Calculated properties

According to PBEsol on r²SCAN+rVV10 geometries, an unsupported (101) slab of rutile TiO2 (space group P42/mnm) containing 6 cation layers (2×1 cell, with 7 H2O taken up on each face per 50 Å² cell) (remark: the same calculation in r2SCAN+rVV10 missed its lab check) has an E_surf (mean of both faces, relative to the crystal and free H2O at 0 K) of -1.02 J m-2 and an integral adsorption energy per H2O, starting from the uncovered film (negative for exothermic uptake) of -0.958 eV.